DFT results

We ran rev-vdW-DF2//r²SCAN+rVV10 on the reaction C(CH3)3* → H* + CH2C(CH3)2(g) (β-hydride elimination; the group's β H atom goes to the Ga atom that bore the alkyl) at a threefold atom at the trench's edge and the dimer atom that it bears (Ga-C(CH3)3 and bare As) on otherwise clean GaAs(001)-β2(2×4) (2.55 nm² cell) (remark: not checked against measurements) and found that its reaction barrier is 1.19 eV, its reverse activation barrier measured from the adsorbed final state is 0.32 eV and its overall kinetic barrier for reaction and desorption (largest cumulative climb between any state and a later one) is 1.24 eV.